ordered Mg$_{0.5}$Cd$_{0.5}$Co$_{2}$O$_{4}$ in No. 216; PBE; enthalpy of mixing ΔH$_{mix}$ from the Fd$\bar{3}$m end members CdCo$_{2}$O$_{4}$ and MgCo$_{2}$O$_{4}$: 13.93 meV/atom